DFT results

Crystal	Case	Functional	Shortest bond from adsorbate S to surface Ir [Å]
MeSH adsorbed on bare Ir(111)	coverage 0.98 per nm², intact	RPBE	2.35